First-principles data

amorphous InGaZnO4 (cooled at 270 K/ps), Zn atom (neighbours O at 1.95, 2.01 and 2.08 Å; H at 1.64 Å; nearest metal Zn at 3.01 Å; 1.64 Å from the defect) at interstitial H (charge -1; as H on metal; nearest metals Zn at 1.6 Å, Zn at 1.8 Å, In at 2.7 Å, Zn at 3.2 Å and Zn at 3.6 Å); LAK on r2SCAN geometries (remark: such values missed their lab check; a learned potential made the glass; the structure isn't a minimum in HSE06; usually not the lowest form at this charge); ⁶⁷Zn NMR quadrupolar coupling parameter C_Q: -22.3 MHz; EFG asymmetry parameter η: 0.79